DFT results

compound	symmetry	case	measured	method	result
cubic perovskite SnCaO₃	Pm3̄m	-	SnCaO3 (perovskite type, Pnma): density 5.572 g/cm³ (X-ray cell volume)	r2SCAN meta-GGA	volumetric mass density 5.30 g/cc; cohesive energy per atom 5.10 eV/atom
NaLaCdO3	Imm2	-	-	a calculation of effective masses (r2SCAN on HSE06's structure, without spin-orbit coupling)	⟨mh*⟩ 2.05 m₀; electron density-of-states effective mass 0.38 m₀; electron effective mass in the lightest direction 0.34 m₀; effective electron mass mn* in the direction of largest mass 0.42 m₀; vertical energy gap from the conduction band edge to the next band up 2.39 eV; m*_DOS,h 7.90 m₀
C14 ZrAl2	P63/mmc	-	-	r2SCAN, for the best-conducting or the mean polarisation	energy of the first plasmon for the polarisation of highest conductivity or averaged over polarisations 16.62 eV
ScTlTe₂	I4/mcm	-	-	r2SCAN+rVV10	volumetric mass density 6.27 g/cc; energy above the convex hull of competing phases 173 meV atom⁻¹; cohesive energy per atom 3.80 eV/atom
Li₄NaSb	P3̄m1	no spin	-	r2SCAN meta-GGA	volumetric mass density 2.34 g/cc; cohesive energy per atom 2.06 eV/atom; DOS at the Fermi level 0.102 per eV per atom
PdGeS₃	C2/m	temperature: 300, bands: hse06, carriers: holes, doping: 19	-	AMSET (r2SCAN's bands fitted to HSE06's, with spin-orbit coupling)	Seebeck coefficient calculated with AMSET at 300 K and a hole concentration of 10¹⁹ cm⁻³ 488 μV K⁻¹
CaGa2AsH2	P1	-	-	r2SCAN meta-GGA	magnetization M 0.00 μB per atom
SnPtSe	Pmn2₁	element: Sn	-	a learned potential, harmonic, on a structure that the potential relaxed and DFT didn't	frequency of the softest zone-centre optic mode with a machine-learning interatomic potential (negative when imaginary) 78 cm^-1; highest zone-centre mode wavenumber from an ML force field neglecting LO/TO splitting 228 cm^-1; phonon ω_min over cell-doubling q (ML potential, < 0 if imaginary) 52 cm^-1; largest imaginary phonon frequency from a machine-learning potential (given as negative, 0 if none) 0 cm^-1; highest phonon frequency from a machine-learned interatomic potential 234 cm^-1; average vibrational frequency calculated with a machine-learned force field 157 cm^-1